Computed values

crystal  system  theory  remark  result
surface reaction Si3H8(ads) + F(ads) → SiH3SiH2SiH2(ads) + HF(ads) on Si-terminated C49 TiSi2(021) (a < c < b setting)  -  harmonic transition-state theory on RPBE//rev-vdW-DF2  the surface itself rearranges; a lower path, on which other bonds change too, may exist; a much lower path may exist  log10 of the backward rate constant in s⁻¹ (300 °C, per site at unit coverages) -2.7
the reaction IrCp(CO)2* + H* → Ir(CO)2* + CpH* on Ir(211)  -  harmonic transition-state theory on r²SCAN+rVV10//rev-vdW-DF2  the same calculation in rev-vdW-DF2 missed its lab check on barriers; the saddle is only one stage's, and another may be higher; DFT didn't follow the whole path  log10 of the backward rate constant in s⁻¹ (300 °C, per site at unit coverages) -0.9
loss of Cl from Al(CH3CH(CH2)CH3)2Cl* to form Al(CH3CH(CH2)CH3)2* + Cl* on the RhAl(110) facet with a mixed aluminum–rhodium top layer  -  harmonic transition-state theory on RPBE//rev-vdW-DF2  -  log10 of the backward rate constant in s⁻¹ (300 °C, per site at unit coverages) 11.0; log10 of the reaction probability per collision from the gas (300 °C) -5.5
H2O* + I* → HI* + OH* on Si-terminated NiSi2(111)  -  harmonic transition-state theory on r²SCAN+rVV10//rev-vdW-DF2  the same calculation in rev-vdW-DF2 missed its lab check on barriers; no saddle was found on the path  log10 of the backward rate constant in s⁻¹ (300 °C, per site at unit coverages) 12.8
I-elimination step SiI2N(C(CH3)(NCH3))(CH3)(ad) → SiIN(C(CH3)(NCH3))(CH3)(ad) + I(ad) on the Ni termination of δ-Ni2Si(100) (axis convention b < a < c)  -  harmonic transition-state theory on rev-vdW-DF2  this method missed its lab check on barriers; an adsorbate has partly split  log10 of the backward rate constant in s⁻¹ (300 °C, per site at unit coverages) 2.2
the reaction AlBr2* → AlBr* + Br* on W(110)  -  harmonic transition-state theory on RPBE//rev-vdW-DF2  the barrier may be far too high, as the path may not begin at the reactant's lowest pose; the path may not begin at the reactant's pose; the saddle is mainly another motion than the bond's breaking  log10 of the backward rate constant in s⁻¹ (300 °C, per site at unit coverages) 3.6
CH3CC* dissociation to CH2CC* and H* on the Mo/N termination of β-Mo2N(001)  -  harmonic transition-state theory on r²SCAN+rVV10//rev-vdW-DF2  the same calculation in rev-vdW-DF2 missed its lab check on barriers; the program warned about an electronic state  log10 of the backward rate constant in s⁻¹ (300 °C, per site at unit coverages) 5.3
loss of one O atom from adsorbed MoOI3 to the Mo(110) surface, leaving MoI3* and O*  -  harmonic transition-state theory on r²SCAN+rVV10//rev-vdW-DF2  the same calculation in rev-vdW-DF2 missed its lab check on barriers; a bond is so stretched that an adsorbate may be little more than its pieces; further bonds break past the saddle  log10 of the backward rate constant in s⁻¹ (300 °C, per site at unit coverages) 8.2
SiBrI(a) → SiBr(a) + I(a) on the Si-terminated (10-12) face of TaSi2  -  harmonic transition-state theory on rev-vdW-DF2  this method missed its lab check on barriers; the surface itself rearranges  log10 of the backward rate constant in s⁻¹ (300 °C, per site at unit coverages) 4.4
cyclo[CCCHCHCH](ads) → CHCHCHCC(ads) on the Si-terminated (10-12) surface of NbSi2  -  harmonic transition-state theory on RPBE//rev-vdW-DF2  -  log10 of the backward rate constant in s⁻¹ (300 °C) 0.8
the reaction SiH3CH3* → CH3* + SiH3* on Si-terminated tetragonal WSi2(112)  -  harmonic transition-state theory on RPBE//rev-vdW-DF2  -  log10 of the backward rate constant in s⁻¹ (300 °C, per site at unit coverages) -11.2; log10 of the reaction probability per collision from the gas (300 °C) -17.6
surface reaction Al(N(CH3)2)2(ads) + CuI(ads) → Al(N(CH3)2)2I(ads) + Cu(ads) on θ-CuAl2(001) with Al termination  -  harmonic transition-state theory on rev-vdW-DF2  this method missed its lab check on barriers; the surface itself rearranges  log10 of the backward rate constant in s⁻¹ (300 °C, per site at unit coverages) 7.6
the reaction SiCl3N(C(CH3)(NCH(CH3)2))(CH(CH3)2)* → iPr-amd* + SiCl3* on Si-terminated CoSi2(111)  iPr-amd: N,N'-diisopropylacetamidinate  harmonic transition-state theory on r²SCAN+rVV10//rev-vdW-DF2  the same calculation in rev-vdW-DF2 missed its lab check on barriers; a lower path, on which other bonds change too, may exist  log10 of the backward rate constant in s⁻¹ (300 °C, per site at unit coverages) -25.7; log10 of the reaction probability per collision from the gas (300 °C) -24.8
TaBr5_ad + H_ad → TaBr4_ad + HBr_ad on TaN(10-11) (ε phase, N-terminated)  -  harmonic transition-state theory on RPBE//rev-vdW-DF2  only an estimate, as no saddle converged; a reactant or product has no intact minimum  log10 of the backward rate constant in s⁻¹ (300 °C, per site at unit coverages) -0.4
reaction C6H6* → cyclo[CCHCHCHCHCH]* + H* on Si-terminated tetragonal MoSi2(112) precovered with 16.9 Si per nm²  slab area 1.24 × 10⁻¹⁴ cm² per cell  harmonic transition-state theory on RPBE//rev-vdW-DF2  the surface itself rearranges; the layer rearranges into a lower form than its reference; the layer has a lower arrangement that the search missed; counts from the reactant's rearranged layer; the top may be too high, as its layer is in a higher form than the reactant's  log10 of the backward rate constant in s⁻¹ (300 °C, per site at unit coverages) -12.1
reaction CCHC* → CHC* + C* on Ru(0001) precovered with 3.9 CN per nm²  slab area 1.02 × 10⁻¹⁴ cm² per cell  harmonic transition-state theory on r²SCAN+rVV10//rev-vdW-DF2  the same calculation in rev-vdW-DF2 missed its lab check on clean surfaces' barriers  log10 of the backward rate constant in s⁻¹ (300 °C, per site at unit coverages) 4.4
dissociation of adsorbed HCl into Cl* and H* on Rh(111) at a Cl precoverage of 4.0 nm⁻²  slab area 1.01 × 10⁻¹⁴ cm² per cell  harmonic transition-state theory on RPBE//rev-vdW-DF2  the saddle is mainly another motion than the bond's breaking  log10 of the backward rate constant in s⁻¹ (300 °C, per site at unit coverages) 6.7
the reaction CH3NH2* → CH2NH2* + H* on Al-terminated Al3Ti(110)  -  harmonic transition-state theory on RPBE//rev-vdW-DF2  a lower minimum than the products' lies just after the saddle  log10 of the backward rate constant in s⁻¹ (300 °C, per site at unit coverages) 2.8
NH* → H* + N* on Co/Si-terminated CoSi(100)  -  harmonic transition-state theory on r²SCAN+rVV10//rev-vdW-DF2  the same calculation in rev-vdW-DF2 missed its lab check on barriers; the energy of spin polarization is rev-vdW-DF2's; the slab's lower magnetic state isn't used  log10 of the backward rate constant in s⁻¹ (300 °C, per site at unit coverages) 5.6
elementary step Al(Me-AMD)I* → Al(Me-AMD)* + I* over the Al–Co-terminated (110) surface of CoAl  Me-amd: N,N'-dimethylacetamidinate  harmonic transition-state theory on RPBE//rev-vdW-DF2  -  log10 of the backward rate constant in s⁻¹ (300 °C, per site at unit coverages) 9.7
the reaction Ti(NH2)(Cp)* + H* → Ti(NH2)* + CpH* on N/Ti-terminated TiN(100)  -  harmonic transition-state theory on r²SCAN+rVV10//rev-vdW-DF2  the same calculation in rev-vdW-DF2 missed its lab check on barriers; only an estimate, as no saddle converged  log10 of the backward rate constant in s⁻¹ (300 °C, per site at unit coverages) 12.0
N2_ad → 2 N_ad step on the Si-terminated PtSi(011) slab (bulk cell with b < a < c)  -  harmonic transition-state theory on r²SCAN+rVV10//rev-vdW-DF2  the same calculation in rev-vdW-DF2 missed its lab check on barriers; the surface itself rearranges; a structure isn't fully relaxed; a lower minimum than the products' lies just after the saddle; a much lower path may exist  log10 of the backward rate constant in s⁻¹ (300 °C, per site at unit coverages) -3.3
the reaction AlH(Me-amd)* → AlH* + Me-amd* on Al/Ir-terminated IrAl(110)  Me-amd: N,N'-dimethylacetamidinate  harmonic transition-state theory on rev-vdW-DF2  this method missed its lab check on barriers  log10 of the backward rate constant in s⁻¹ (300 °C, per site at unit coverages) 10.2
the reaction Si3H8* + F* → SiH3SiH2SiH2* + HF* on Ru/Si-terminated CsCl-type RuSi(110)  -  harmonic transition-state theory on rev-vdW-DF2  this method missed its lab check on barriers; an adsorbate has partly split  log10 of the backward rate constant in s⁻¹ (300 °C, per site at unit coverages) 8.5